Calculations on NaCeIn2Br6 (space group R3) with r2SCAN+U yield a Na-site Vzz of 0.168 ×10²¹ V/m², an asymmetry parameter of the electric field gradient at Na of 0.00, an absolute value of the nuclear quadrupole coupling constant of sodium of 0.423 MHz and a Na NQR frequency ν_NQR (highest line) of 0.212 MHz.
Calculations on Cs2MnSiO4 (space group Cmc21) with r2SCAN+U yield a Mn-site Vzz of 8.04 ×10²¹ V/m², an asymmetry parameter of the electric field gradient at Mn of 0.17, an absolute value of the nuclear quadrupole coupling constant of manganese of 64.1 MHz, a Mn NQR frequency ν_NQR (highest line) of 19.1 MHz, a Si-site Vzz of 1.02 ×10²¹ V/m² and an asymmetry parameter of the electric field gradient at Si of 0.48.
Calculations on V6PdAs (space group Pm-3) with r²SCAN yield a V-site Vzz of 2.59 ×10²¹ V/m², an asymmetry parameter of the electric field gradient at V of 0.97, an absolute value of the nuclear quadrupole coupling constant of vanadium of 3.25 MHz, a V NQR frequency ν_NQR (highest line) of 0.626 MHz, a Pd-site Vzz of 0.00 ×10²¹ V/m² and an As-site Vzz of 0.00 ×10²¹ V/m².
Calculations on Ac2CoFeO6 (space group P4/mmm) with r2SCAN+U yield a Co-site Vzz of 4.06 ×10²¹ V/m², an asymmetry parameter of the electric field gradient at Co of 0.76, an absolute value of the nuclear quadrupole coupling constant of cobalt of 41.3 MHz, a Co NQR frequency ν_NQR (highest line) of 8.29 MHz, a Fe-site Vzz of -2.38 ×10²¹ V/m² and an asymmetry parameter of the electric field gradient at Fe of 0.01.
Calculations on Sc4Rh2PdSn (space group R-3m) with r²SCAN yield a Rh-site Vzz of -0.05 ×10²¹ V/m², an asymmetry parameter of the electric field gradient at Rh of 0.00, a Pd-site Vzz of 1.40 ×10²¹ V/m², an asymmetry parameter of the electric field gradient at Pd of 0.00, an absolute value of the nuclear quadrupole coupling constant of palladium of 22.4 MHz and a Pd NQR frequency ν_NQR (highest line) of 6.71 MHz.
Calculations on Fe5Ni4Cu (space group P-1) with r²SCAN yield a Cu-site Vzz of 1.14 ×10²¹ V/m², an asymmetry parameter of the electric field gradient at Cu of 0.20, an absolute value of the nuclear quadrupole coupling constant of copper of 6.07 MHz and a Cu NQR frequency ν_NQR (highest line) of 3.05 MHz.
Calculations on Hf2TiNi3PdAs4 (space group Pm) with r²SCAN yield a Ti-site Vzz of -1.68 ×10²¹ V/m², an asymmetry parameter of the electric field gradient at Ti of 0.69, an absolute value of the nuclear quadrupole coupling constant of titanium of 10.1 MHz and a Ti NQR frequency ν_NQR (highest line) of 2.05 MHz.
Calculations on CoNiGe2 (space group Pmc21) with r²SCAN yield a Co-site Vzz of -1.07 ×10²¹ V/m², an asymmetry parameter of the electric field gradient at Co of 0.18, an absolute value of the nuclear quadrupole coupling constant of cobalt of 10.8 MHz, a Co NQR frequency ν_NQR (highest line) of 2.31 MHz, a Ni-site Vzz of 1.61 ×10²¹ V/m² and an asymmetry parameter of the electric field gradient at Ni of 0.45.
With r²SCAN, we obtain for SrCd(SO4)2 (space group P-3) a Sr-site Vzz of -3.32 ×10²¹ V/m², an asymmetry parameter of the electric field gradient at Sr of 0.00, an absolute value of the nuclear quadrupole coupling constant of strontium of 24.5 MHz, a Sr NQR frequency ν_NQR (highest line) of 4.08 MHz, a Cd-site Vzz of -6.19 ×10²¹ V/m² and an asymmetry parameter of the electric field gradient at Cd of 0.00.
Calculations on NbFe4Sn (space group F-43m) with r²SCAN yield a Nb-site Vzz of 0.00 ×10²¹ V/m², a Fe-site Vzz of -10.6 ×10²¹ V/m², an asymmetry parameter of the electric field gradient at Fe of 0.00 and a Sn-site Vzz of 0.00 ×10²¹ V/m².
Calculations on Li2SrUF8 (space group I-4) with r2SCAN+U yield a Sr-site Vzz of -3.04 ×10²¹ V/m², an asymmetry parameter of the electric field gradient at Sr of 0.06, an absolute value of the nuclear quadrupole coupling constant of strontium of 22.4 MHz and a Sr NQR frequency ν_NQR (highest line) of 3.73 MHz.
With r²SCAN, we obtain for FeCrGeSe4 (space group P4122) a Fe-site Vzz of 14.1 ×10²¹ V/m², an asymmetry parameter of the electric field gradient at Fe of 0.28, a Cr-site Vzz of -0.50 ×10²¹ V/m², an asymmetry parameter of the electric field gradient at Cr of 0.82, an absolute value of the nuclear quadrupole coupling constant of chromium of 1.81 MHz and a Cr NQR frequency ν_NQR (highest line) of 0.999 MHz.
With r²SCAN, we obtain for Sr2PdGa2 (space group C2/m) a Pd-site Vzz of -5.43 ×10²¹ V/m², an asymmetry parameter of the electric field gradient at Pd of 0.82, an absolute value of the nuclear quadrupole coupling constant of palladium of 86.7 MHz and a Pd NQR frequency ν_NQR (highest line) of 23.6 MHz.
Calculations on BiCoFeO5 (space group Pbam) with r2SCAN+U yield a Bi-site Vzz of -12.4 ×10²¹ V/m², an asymmetry parameter of the electric field gradient at Bi of 0.17, an absolute value of the nuclear quadrupole coupling constant of bismuth of 126 MHz, a Bi NQR frequency ν_NQR (highest line) of 21.0 MHz, a Co-site Vzz of -0.69 ×10²¹ V/m² and an asymmetry parameter of the electric field gradient at Co of 0.39.
With r²SCAN, we obtain for ZrNi4Zn3 (space group Pmma) a Zr-site Vzz of -2.55 ×10²¹ V/m², an asymmetry parameter of the electric field gradient at Zr of 0.22, an absolute value of the nuclear quadrupole coupling constant of zirconium of 10.9 MHz and a Zr NQR frequency ν_NQR (highest line) of 3.23 MHz.
With r²SCAN, we obtain for Ti4Pd3Al2 (space group C2/m) an Al-site Vzz of -1.65 ×10²¹ V/m², an asymmetry parameter of the electric field gradient at Al of 0.57, an absolute value of the nuclear quadrupole coupling constant of aluminum of 5.86 MHz and an Al NQR frequency ν_NQR (highest line) of 1.66 MHz.
Calculations on BaSrZnSe3 (space group Pnma) with r2SCAN+rVV10 yield a Ba-site Vzz of -6.10 ×10²¹ V/m², an asymmetry parameter of the electric field gradient at Ba of 0.69, an absolute value of the nuclear quadrupole coupling constant of barium of 34.8 MHz, a Ba NQR frequency ν_NQR (highest line) of 18.7 MHz, a Sr-site Vzz of -1.96 ×10²¹ V/m² and an asymmetry parameter of the electric field gradient at Sr of 0.72.
Calculations on TiCuGa (space group Immm) with r²SCAN yield a Ti-site Vzz of -6.00 ×10²¹ V/m², an asymmetry parameter of the electric field gradient at Ti of 0.15, an absolute value of the nuclear quadrupole coupling constant of titanium of 35.8 MHz, a Ti NQR frequency ν_NQR (highest line) of 7.66 MHz, a Cu-site Vzz of -2.12 ×10²¹ V/m² and an asymmetry parameter of the electric field gradient at Cu of 0.99.
Calculations on Co2FeV3(PO4)6 (space group P1) with r2SCAN+U yield a Fe-site Vzz of 1.24 ×10²¹ V/m² and an asymmetry parameter of the electric field gradient at Fe of 0.27.
With r²SCAN, we obtain for Zr3FeAl3Ge2 (space group P-62m) an Al-site Vzz of -2.44 ×10²¹ V/m², an asymmetry parameter of the electric field gradient at Al of 0.17, an absolute value of the nuclear quadrupole coupling constant of aluminum of 8.64 MHz, an Al NQR frequency ν_NQR (highest line) of 2.58 MHz, a Ge-site Vzz of -4.99 ×10²¹ V/m² and an asymmetry parameter of the electric field gradient at Ge of 0.01.
Calculations on Sc4Co2RuSn (space group R-3m) with r²SCAN yield a Co-site Vzz of -0.49 ×10²¹ V/m², an asymmetry parameter of the electric field gradient at Co of 0.00, an absolute value of the nuclear quadrupole coupling constant of cobalt of 4.98 MHz, a Co NQR frequency ν_NQR (highest line) of 1.07 MHz, a Ru-site Vzz of 5.44 ×10²¹ V/m² and an asymmetry parameter of the electric field gradient at Ru of 0.00.
With r2SCAN+rVV10, we obtain for Fr2KInCl6 (space group Fm-3m) a Fr-site Vzz of 0.00 ×10²¹ V/m², a K-site Vzz of 0.00 ×10²¹ V/m², an In-site Vzz of 0.00 ×10²¹ V/m², a Cl-site Vzz of 10.4 ×10²¹ V/m², an asymmetry parameter of the electric field gradient at Cl of 0.00 and an absolute value of the nuclear quadrupole coupling constant of chlorine of 20.6 MHz.
With r²SCAN, we obtain for Sr2TaNbO6 (space group Fm-3m) a Sr-site Vzz of 0.00 ×10²¹ V/m², a Ta-site Vzz of 0.00 ×10²¹ V/m², a Nb-site Vzz of 0.00 ×10²¹ V/m², an O-site Vzz of -0.16 ×10²¹ V/m², an asymmetry parameter of the electric field gradient at O of 0.00 and an absolute value of the nuclear quadrupole coupling constant of oxygen of 0.102 MHz.
With r2SCAN+rVV10, we obtain for FrFe2Te3 (space group Cmcm) a Fr-site Vzz of -4.92 ×10²¹ V/m², an asymmetry parameter of the electric field gradient at Fr of 0.40, a Fe-site Vzz of 4.07 ×10²¹ V/m² and an asymmetry parameter of the electric field gradient at Fe of 0.56.
Calculations on K2IrO4 (space group C2/m) with r²SCAN yield a K-site Vzz of -1.93 ×10²¹ V/m², an asymmetry parameter of the electric field gradient at K of 0.93, an absolute value of the nuclear quadrupole coupling constant of potassium of 2.82 MHz and a K NQR frequency ν_NQR (highest line) of 1.60 MHz.
With r²SCAN, we obtain for TiCoNiGe (space group I-4m2) a Ti-site Vzz of 0.92 ×10²¹ V/m², an asymmetry parameter of the electric field gradient at Ti of 0.00, an absolute value of the nuclear quadrupole coupling constant of titanium of 5.47 MHz, a Ti NQR frequency ν_NQR (highest line) of 1.17 MHz, a Co-site Vzz of -1.79 ×10²¹ V/m² and an asymmetry parameter of the electric field gradient at Co of 0.00.
Calculations on PbZnInCl5 (space group C2/c) with r2SCAN+rVV10 yield a Pb-site Vzz of -16.1 ×10²¹ V/m², an asymmetry parameter of the electric field gradient at Pb of 0.23, a Zn-site Vzz of -1.33 ×10²¹ V/m², an asymmetry parameter of the electric field gradient at Zn of 0.60, an absolute value of the nuclear quadrupole coupling constant of zinc of 3.91 MHz and a Zn NQR frequency ν_NQR (highest line) of 1.11 MHz.
With r²SCAN, we obtain for indium oxyfluoride (InOF) (space group Fddd) an In-site Vzz of 11.5 ×10²¹ V/m², an asymmetry parameter of the electric field gradient at In of 0.80, an absolute value of the nuclear quadrupole coupling constant of indium of 214 MHz, an In NQR frequency ν_NQR (highest line) of 33.7 MHz, an O-site Vzz of -1.26 ×10²¹ V/m² and an asymmetry parameter of the electric field gradient at O of 0.35.
With r2SCAN+rVV10, we obtain for C12H13Fe2NO6S2 (space group P-1) a N-site Vzz of -12.0 ×10²¹ V/m², an asymmetry parameter of the electric field gradient at N of 0.03, an absolute value of the nuclear quadrupole coupling constant of nitrogen of 5.93 MHz and a N NQR frequency ν_NQR (highest line) of 4.49 MHz.
With r2SCAN+rVV10, we obtain for Cs2PbNb6Br18 (space group R-3) a Cs-site Vzz of 3.08 ×10²¹ V/m², an asymmetry parameter of the electric field gradient at Cs of 0.00, an absolute value of the nuclear quadrupole coupling constant of cesium of 0.256 MHz, a Cs NQR frequency ν_NQR (highest line) of 0.055 MHz, a Pb-site Vzz of -0.66 ×10²¹ V/m² and an asymmetry parameter of the electric field gradient at Pb of 0.00.
Calculations on Cu3GeS4 (space group Pmn21) with r²SCAN yield a Ge-site Vzz of -0.23 ×10²¹ V/m², an asymmetry parameter of the electric field gradient at Ge of 0.81, an absolute value of the nuclear quadrupole coupling constant of germanium of 1.09 MHz and a Ge NQR frequency ν_NQR (highest line) of 0.172 MHz.
With r2SCAN+rVV10, we obtain for Ra(H2S)(SH)2 (space group Pmc21) a Ra-site Vzz of 15.4 ×10²¹ V/m² and an asymmetry parameter of the electric field gradient at Ra of 0.81.